Computed values

melt-quenched amorphous InGaZnO4 (quench rate 270 K/ps), In atom (bonded to 6 O; 3.87 Å from the defect) at an O vacancy (charge +2; the missing O was bonded to 1 In and 3 Zn; nearest metals Zn at 1.9 Å, Zn at 2.1 Å, In at 2.6 Å, Zn at 2.9 Å and Ga at 3.3 Å); r2SCAN (remark: not checked against measurements; a learned potential made the glass; includes a lasting rearrangement of the glass; without the cell's charged background, about 0.2 eV higher per unit of positive charge; with the core hole its sign may differ); In 1s binding energy shift in the initial-state approximation, relative to the In mean in the pristine film: -0.22 eV; initial-state In 1s core-level shift (CLS) from the same atom's binding energy in the pristine structure: -0.35 eV